Calculated properties

HSE06 ΔSCF on r2SCAN+rVV10 geometries predicts that a C atom (in C4H10AlO; bonded to 3 H and Al) of the adsorbed product of the step O-H* + AlMe2(OiPr) → O-AlMe(OiPr)* + CH4 on Ge(100)-(2×1) with every dimer capped by one OH and one H, the OH groups aligned on one side of the row (adsorbed at an areal density of 0.78/nm²) (remark: not checked against measurements; the product may have lower forms) has a core-level C 1s binding-energy shift (relative to C bonded to 3 H and Al in gaseous AlMe2(OiPr)) of -1.48 eV.
r²SCAN predicts that Mo_i at the Frank partial (vacancy type) in cubic Si in Fd-3m (Burgers vector 1/3⟨111⟩, line along ⟨110⟩, fault plane (111), core structure: 5/7 ring, with every atom fourfold, one defect per 15.4 Å of line) (remark: this method missed its lab check) has a binding energy to the dislocation (positive if they attract, Fermi level 0.15 eV above the valence band) of 1.15 eV and a binding energy to the dislocation (positive if they attract, Fermi level 0.54 eV above the valence band) of 1.13 eV.
r²SCAN gives an additional Ar atom in a-W2N (in one cell, at the most stable site, with nearby atoms W 2.63, N 2.65, N 2.70, N 2.70, N 2.77, N 2.80, N 2.85, W 3.04, W 3.09, W 3.26, W 3.30, W 3.32, W 3.33 Å away, without zero-point energy) (remark: not checked against measurements; a site's energy may be too low, if the glass itself settled; a most stable site has a host atom moved to another place, and a lower one may have been missed; a learned potential made the glass) a solution energy at the most stable site (per atom, from Ar gas) of 3.81 eV.
harmonic transition-state theory on optB88-vdW//rev-vdW-DF2 gives the reaction AlH3(N(CH3)3)* → AlH3* + N(CH3)3* on Ir(111) precovered with 2.5 Me-amd per nm² (1.61 nm² cell, Me-amd: N,N'-dimethylacetamidinate) (remark: the same calculation in rev-vdW-DF2 missed its lab check on clean surfaces' barriers; it may split as it lands; the barrier may be too high, as the path starts above the reactants' lowest state; may be too fast, as any rise to the separated fragments isn't counted) a log10 of the forward rate constant in s⁻¹ (200 °C) of -2.3, a log10 of the forward rate constant in s⁻¹ (300 °C) of 0.4 and a log10 of the forward rate constant in s⁻¹ (400 °C) of 2.4.
RPBE//rev-vdW-DF2 predicts that the reaction Ta(CH3)3Cl2* → Ta(CH2)(CH3)2Cl2* + H* on Al-terminated Al3Ta(110) precovered with 5.0 C2H5 per nm² (1.4 nm² cell) (remark: the layer rearranges into a higher form than its reference, and a lower one may exist; a lower path may have been missed) has an energy of the transition state relative to the gas-phase reactant of 3.73 eV.
r²SCAN predicts that H interstitial in amorphous In-Sn-O (In:Sn = 9:1) (charge +1 (hydroxyl), O–In bond lengths 2.18, 2.25 and 2.26 Å, H to next O 1.44 Å) (remark: a learned potential made the glass; this method's wavenumbers just missed their lab check) has a harmonic O-H stretch wavenumber of 2433 cm-1, a O-H bond length of 1.031 Å and a Bader charge of H of 0.62 e.
r2SCAN+rVV10 on rescaled r2SCAN geometries predicts that the bound vacancy–argon pair in cubic W in Im-3m (remark: not checked against measurements; the small cell strains the interstitial, raising its energy) has a log10 of the vacancies per host atom needed to trap half of the Ar (100 °C) of -124.1, a log10 of the vacancies per host atom needed to trap half of the Ar (400 °C) of -69.0 and a log10 of the vacancies per host atom needed to trap half of the Ar (800 °C) of -43.5.
r2SCAN on r2SCAN+rVV10 geometries gives a Cl atom (bonded to Hf of the surface) of reacted WCl6 (split into Cl5W (on Hf and O) and Cl (on Hf)) on OH-terminated m-HfO2(-111) (terminal OH: 2.3 nm⁻², bridging OH: 2.3 nm⁻²) (adsorbed at an areal density of 0.76/nm²) (remark: other products may be lower) a Bader charge of Cl (ground state) of -0.69 e, a Bader charge of Cl (with the core hole, counting its charge) of 0.04 e and an adsorbate's gain of Bader electrons with the core hole (which overstates the charge transfer) of 0.20.
RPBE on rescaled r2SCAN geometries predicts that a free-standing 0.62 nm thick (010) film of TiSi2 in Fddd (with a the shortest axis and c the longest, 9 atomic layers, both faces Si-terminated and cut 0.72 Å above the next Ti layer, with 4.9 F atoms/nm² adsorbed in an ordered layer on the top face, 300 K, current along [10-1]) (remark: not checked against measurements) has a ballistic conductance per width (Fermi level shifted by -0.2 eV) of 3.14 G₀/nm, a ballistic conductance per width (Fermi level shifted by -0.1 eV) of 2.47 G₀/nm, a ballistic conductance per width (Fermi level shifted by +0.1 eV) of 2.49 G₀/nm and a ballistic conductance per width (Fermi level shifted by +0.2 eV) of 3.12 G₀/nm.
r2SCAN+rVV10 gives the band of the Si-H stretch of SiH bonded to three Ge (one mode per cell) at the reacting site before the step H* + H* → H2(g) (at neighbouring atoms of two dimers in one row (Si-H and Si-H)) on otherwise clean Si0.25Ge0.75(001)-2×1 (2.5 nm² per periodic cell) a mean length of the stretching bonds of 1.495 Å and a Cartesian force constant between the bond's two atoms (along the bond) of 15.9 eV/Å².
PBEsol on HSE06 geometries gives a complex of aluminum at the zirconium position and tantalum at the zirconium position (AlZr–TaZr) in monoclinic ZrO2 (charge +1, spin 1/2, about C1 symmetry, nucleus: Ta with 7 O at 1.95 to 2.26 Å, part of the defect, 4.04 Å from the atom with the most spin) (remark: transition-metal guests' couplings missed their lab check; a lower, rearranged state exists; the isotropic part lacks core polarization) an axial ¹⁸¹Ta hyperfine coupling b (A∥ = a + 2b) of 0.26 MHz.
CCSD(T)//ωB97X-D3(BJ) predicts that the dissociative attachment process e + WOCl4(AsH3) → O + WCl4(AsH3)⁻ in the gas phase (remark: not checked against measurements; a large triples correction) has a thermochemical threshold energy at 0 K of 3.67 eV.
r2SCAN+rVV10 predicts that the TiN(100) surface carrying 16.8 adsorbed sulfur atoms per nm², with no adsorbates beforehand (0.71 nm² slab cell) (remark: a rebuilt layer, which a real surface needn't reach; the slab may be too thin) has a work function of 4.91 eV and a change in work function from the unmodified surface of 2.11 eV.
rev-vdW-DF2 predicts that MeCp-precovered Rh(111) (1.9 ligands/nm²) with adsorbed C2H5 (slab cell with a surface area of 1.57 nm²) has a net Bader charge on the adsorbate of -0.16 e, a work function change on adsorption of 0.01 eV and a highest harmonic wavenumber of the adsorbate of 2964 cm-1.
r2SCAN+rVV10 predicts that the band of the Al-Si stretch of Si bonded to Al and three C (mixed with the motion of the slab's own bonds; one mode per cell) at the reacting site after the step SiMe3(NMe2) → SiMe3* + NMe2* on bare Al(111) (1.1 nm² cell) (remark: such values missed their lab check in r2SCAN+rVV10; the product may have lower forms) has a harmonic wavenumber of 324 cm-1 and a harmonic wavenumber with D in place of H of 311 cm-1.
RPBE predicts that the molybdenum–vacancy pair moving on the platinum sublattice in fcc Pt (path: the lowest for long-range travel) (remark: an unconfirmed saddle; the same calculation in PBEsol missed its lab check) has a lowest principal value of the saddle's elastic dipole less the ground state's orientation average (positive if it expands the crystal) of 1.4 eV, a middle principal value of the saddle's elastic dipole less the ground state's orientation average (positive if it expands the crystal) of 4.2 eV and a highest principal value of the saddle's elastic dipole less the ground state's orientation average (positive if it expands the crystal) of 11.8 eV.
HSE06 predicts that chromium at the zinc position (CrZn) in wurtzite ZnO in P63mc (charge +1, spin 3/2, about Cs symmetry, nucleus: Zn with 4 O at 1.95 to 2.05 Å, 3.21 Å from the atom with the most spin) (remark: the isotropic part lacks core polarization) has an isotropic ⁶⁷Zn hyperfine coupling a of 1.41 MHz and an axial ⁶⁷Zn hyperfine coupling b (A∥ = a + 2b) of 0.18 MHz.
r2SCAN on HSE06 geometries predicts that Al on Hf's site next to Al on Zr's site in HfZrO4 in Pc (polar orthorhombic phase, Hf and Zr in alternate (001) planes, charge -1, spin 1/2, about C1 symmetry, nucleus: O with 1 Al at 1.99 Å, 1 Zr at 2.40 Å and 1 Hf at 2.42 Å, with the most spin) (remark: this charge is never the stable one) has a quadrupole coupling eQVzz/h of ¹⁷O of -12.1 MHz and a net spin on the atom (in its Voronoi cell) of 0.759 electrons.
DD-PBE0 on HSE06 geometries predicts that a complex of magnesium at the boron position and magnesium at the boron position (MgB–MgB) in h-BN in P63/mmc (at the measured lattice, charge -1, spin 1/2, about C1 symmetry, nucleus: N with 1 B at 1.38 Å and 2 Mg at 1.92 to 2.00 Å, with the most spin) (remark: this charge is never the stable one) has an isotropic ¹⁴N hyperfine coupling a of 30.8 MHz, an axial ¹⁴N hyperfine coupling b (A∥ = a + 2b) of 39.0 MHz, a quadrupole coupling eQVzz/h of ¹⁴N of 4.43 MHz and a net spin on the atom (in its Voronoi cell) of 0.797 electrons.
HISS predicts that O on C's site with added H near the interface of nitrided SiO2 on the polar faces of 4H-SiC (6.8 Å into 4H-SiC from interface 1, Si face (0001) of 4H-SiC against nitrided SiO2) (remark: one site in one model; not checked against measurements) has a binding energy (positive if bound) relative to a free H atom (charge +2 before and after) of -0.80 eV.
HSE06 on r2SCAN geometries gives an O atom (bonded to 2 In and 3 Zn; to 1 In and 3 Zn without the defect; 3.27 Å from the defect) at an O vacancy (charge +2; the missing O was bonded to 1 In and 2 Zn; nearest metals Zn at 2.2 Å, In at 2.2 Å, Zn at 2.2 Å, Zn at 2.5 Å and Zn at 2.8 Å) in non-crystalline In-Zn oxide of metal composition In:Zn = 1:3 (remark: such values missed their lab check; a learned potential made the glass; the sign means little, as η is near 1) a quadrupole coupling C_Q of ¹⁷O of -2.20 MHz.
LDA predicts that wurtzite AlN with 16.7% Y on the cation sublattice, the Y atoms occupying only every other basal plane (stress-free Al40Y8N48 supercell, coherent polarization reversal via the layered hexagonal structure) (remark: the same calculation in r2SCAN+rVV10 missed its lab check; real films switch at far lower fields) has an intrinsic coercive field from the path's steepest slope (forward) of 26.1 MV/cm and an intrinsic coercive field from the path's steepest slope (backward) of 26.1 MV/cm.
PBEsol on HSE06 geometries gives a complex of boron at the carbon position and boron at the silicon position (BC–BSi) in 3C-SiC (3C polytype, charge +1, spin 1/2, about Cs symmetry, nucleus: Si with 3 C at 1.85 to 1.88 Å and 1 B at 1.99 Å, 1.99 Å from the atom with the most spin, mean of 2 alike) (remark: probably depends on the cell's size; the isotropic part lacks core polarization) an isotropic ²⁹Si hyperfine coupling a of -2.07 MHz and an axial ²⁹Si hyperfine coupling b (A∥ = a + 2b) of -8.20 MHz.
DD-RSH-CAM predicts that iodine at the arsenic position (IAs) in CuAu-ordered GaAlAs2 (ordered alloy) (remark: a further charge may be stable) has a highest stable charge of 2 e and a lowest stable charge of 0.00 e.
HSE06 predicts that a complex of carbon at the nitrogen position and carbon at the nitrogen position (CN–CN) in wurtzite AlN in P63mc (charge +1, spin 1/2, about Cs symmetry, nucleus: Al with 3 N at 1.86 to 1.91 Å and 1 C at 2.16 Å, 2.16 Å from the atom with the most spin, mean of 2 alike) (remark: this charge is never the stable one; the isotropic part lacks core polarization) has an isotropic ²⁷Al hyperfine coupling a of 71.4 MHz and an axial ²⁷Al hyperfine coupling b (A∥ = a + 2b) of 9.22 MHz.
ωB97M-V//ωB97X-D3(BJ) gives the gas-phase dissociation BMe2(dmae) → BMe2 + dmae (dmae: 2-dimethylaminoethoxo) (remark: not checked against measurements) a bond dissociation energy at 0 K of 5.97 eV.
a mean-field microkinetic model on RPBE//rev-vdW-DF2 (worse than guessing on published processes) gives thermal ALD of NiAl on Al-terminated NiAl(100) from Ni(EtCp)2, then Al(CH3)3, then H2 (doses: 10 Pa for 2 s then 100 Pa for 10 s then 100 Pa for 10 s, with 5 s purges) (remark: this model missed its lab check; the model has no sink for the precursor's carbon, so any that stays limits growth; the cycles deposit an excess of the co-reactant's metal, with solid C favoured; the co-reactant alone keeps depositing its own metal) a net Al growth per cycle (400 °C) of 6.9 atoms/nm² and a net Ni growth per cycle (400 °C) of 0.00 atoms/nm².
transition-state theory with Eckart tunneling on r2SCAN-D4//ωB97X-D3(BJ) predicts that the gas-phase ligand exchange Pt(MeCp)(CH3)3 + Al(C2H5)3 → Pt(C2H5)(MeCp)(CH3)2 + Al(C2H5)2(CH3) (remark: not checked against measurements; a lower saddle may exist) has a log10 of the rate constant in cm³ molecule⁻¹ s⁻¹ (100 °C, high-pressure limit) of -25.9, a log10 of the rate constant in cm³ molecule⁻¹ s⁻¹ (200 °C, high-pressure limit) of -24.1, a log10 of the rate constant in cm³ molecule⁻¹ s⁻¹ (300 °C, high-pressure limit) of -22.9 and a log10 of the rate constant in cm³ molecule⁻¹ s⁻¹ (400 °C, high-pressure limit) of -22.0.
r2SCAN-D4//ωB97X-D3(BJ) (ωB97X-V for some structures) gives the reactant complex (RC) for the abstraction CoH(PF3)4(g) + H(g) → Co(PF3)4(g) + H2(g) (multiplicity = 2) (remark: not checked against measurements) an enthalpy at 298 K relative to the separated reactants of -59.4 kJ/mol.
HSE06 gives platinum at the gallium position (PtGa) in β-Ga2O3 in C2/m (charge 0, spin 1/2, on the Ga site with 6 O at a mean 2.00 Å, about C1 symmetry, nucleus: Pt with 6 O at 2.01 to 2.29 Å, part of the defect and with the most spin) (remark: transition-metal guests' couplings missed their lab check; the orbital term is left out, and may be large) an axial ¹⁹⁵Pt hyperfine coupling b (A∥ = a + 2b) of 249 MHz.
rev-vdW-DF2 predicts that the band of the bend of OH bonded to two Al (mixed with the rock of CH3 bonded to Si; the 3rd highest in wavenumber of 3 such; 3 modes per cell) at the reacting site before the step O-SiMe3* + AlMe3 → O-AlMe2* + SiMe4 (earlier: SiMe3(NMe2) binds at O-H and loses NMe2 as HNMe2) on hydroxylated α-Al2O3(0001) surface with 15.3 bridging OH groups per nm² (1.4 nm² per periodic cell) (remark: not checked against measurements) has an infrared intensity (per cell, field normal to the surface) of 28 km/mol.
ωB97M-V//r2SCAN+rVV10 predicts that the reaction Al* + TMEDA(g) → Al(TMEDA)* (TMEDA = tetramethylethylenediamine) at a top Al atom (originally bonded to 6 F) on α-AlF3(01-12) at its sixfold-coordinated site (1.92 nm² slab cell) (remark: not checked against measurements) has a reaction energy of the ligand's uptake of -3.02 eV.